polar Pca2₁ phase of HfO2 with 12.5 cat.% Ce, fully relaxed Hf28Ce4O64 supercell, one special quasi-random structure / r²SCAN+rVV10 / lattice parameter a 5.272 Å / unit-cell parameter b 5.073 Å / lattice parameter c 5.105 Å